DFT results

At the LDA level, CsKAgSb in Ama2 shows a volume of 35.5 Å^3/atom.